First-principles data

Q: What does DFT-PBEsol give for tetragonal Co2AgPd2Si5 (P4mm)?
A: The a is 2.803 Å, the c is 16.55 Å, the D_calc is 7.394 g/cm3 and the mean nearest-neighbor separation is 2.496 Å.